Simulation summary

r²SCAN run on baddeleyite-type hafnium(IV) oxide, point defect Cr_Hf, net magnetization 3 μB (q = -1), 4 μB (q = -2) (remark: such energies were too low in their lab check) finished: vertical photoionization energy (electron release from charge -2) = 2.55 eV
r²SCAN run on alpha-Al2O3 [R-3c], vacancy of O, net spin 0 μB at charge 0 and 1 μB at charge -1 (remark: one charge is never the lowest (negative U); such energies were too low in their lab check) finished: vertical photoionization energy (electron release from charge -1) = 1.91 eV, vertical emission energy if radiative (hole capture at charge -1) = 5.24 eV
DD-r²SCAN run on monoclinic gallium sesquioxide, point defect V_O, 3-fold Ga-coordinated O site, mean distance 1.91 Å, total magnetic moment 0 μB for q = +2 and 1 μB for q = +1, metastable configuration for q = +2 (remark: one charge is never the lowest (negative U); such values missed their lab check) finished: vertical photoionization energy (electron release from charge +1) = 3.64 eV
HSE06 run on 4H-SiC [P63mc], F on C's site, on the hexagonal site of C, net spin 1 μB at charge 0 and 0 μB at charge -1, in a metastable form at charge 0 (remark: such energies were too low in their lab check) finished: vertical photoionization energy (electron release from charge -1) = 0.73 eV, vertical emission energy if radiative (hole capture at charge -1) = 2.41 eV
r²SCAN run on beta-trisilicon tetranitride, Mg_Si-V_N complex, on N bonded to 3 Si at 1.74 Å on average, magnetization 1 μB per cell at charge -2 and 0 μB per cell at charge -3 (remark: the pair isn't bound at some charges; such energies were too low in their lab check) finished: vertical photoionization energy (electron release from charge -3) = 1.46 eV, vertical emission energy if radiative (hole capture at charge -3) = 3.53 eV
HSE06 run on diamond cubic elemental silicon, V_Si-Fᵢ complex, net magnetization 1 μB (q = 0), 2 μB (q = -1) (remark: the spin is unsure; such energies were too low in their lab check) finished: vertical photoionization energy (electron release from charge -1) = 0.37 eV, vertical emission energy if radiative (hole capture at charge -1) = 0.77 eV
r²SCAN run on alpha-quartz silicon(IV) oxide, point defect Agᵢ, net magnetization 0 μB (q = +1), 1 μB (q = 0) (remark: one charge is never the lowest (negative U); such energies were too low in their lab check) finished: vertical photoionization energy (electron release from charge 0) = 3.69 eV, vertical emission energy if radiative (hole capture at charge 0) = 2.91 eV
DD-r²SCAN run on InGaZnO₄ (indium gallium zinc oxide) [P2/m], point defect Gaᵢ, cation-ordered structure, total magnetic moment 1 μB for q = +2 and 0 μB for q = +1, metastable configuration at q = +1 (remark: one charge is never the lowest (negative U); the same atoms are lower as another defect; such values missed their lab check) finished: vertical photoionization energy (electron release from charge +1) = 1.71 eV, vertical emission energy if radiative (hole capture at charge +1) = 2.37 eV, vertical photoionization energy (hole release from charge +2) = 4.08 eV
r²SCAN run on HfZrO4 [Pc], Cu on Hf's site, net spin 3 μB at charge +2 and 4 μB at charge +1, in a metastable form at charge +2 (remark: the same atoms are lower as another defect; may be a broken-symmetry spin state; one charge is never the lowest (negative U); the spin is unsure; one charge would lose its carrier to a band; the host also self-traps holes; such energies were too low in their lab check) finished: vertical photoionization energy (hole release from charge +2) = 0.30 eV
r²SCAN run on hexagonal gallium mononitride, In_Ga-V_N complex, net magnetization 0 μB (q = +1), 1 μB (q = 0) (remark: one charge would lose its carrier to a band; such energies were too low in their lab check) finished: vertical photoionization energy (electron release from charge 0) = 0.62 eV, vertical emission energy if radiative (hole capture at charge 0) = 1.75 eV
HSE06 run on monoclinic zirconium(IV) oxide [P2₁/c], point defect Os_Zr, net magnetization 1 μB (q = +3), 2 μB (q = +2) (remark: the host also self-traps holes; such energies were too low in their lab check) finished: vertical photoionization energy (hole release from charge +3) = 1.59 eV